Simulation summary

Calculations on an O vacancy next to 2 substitutional N on 2 neighboring O sites, near the interface of amorphous Al2O3 on amorphous SiO2 (0.6 Å into the amorphous Al2O3 from interface 1) with TASK (remark: one site in one model; shallow levels aren't counted; involves a charge at which two N have bonded as N2 or its anion; the defect moves or rebonds away from this site; includes a wider rearrangement of the stack) yield a stable charge with the Fermi level at the VBM of amorphous Al2O3 of 3 e and a stable charge with the Fermi level at the CBM of amorphous Al2O3 of -2 e.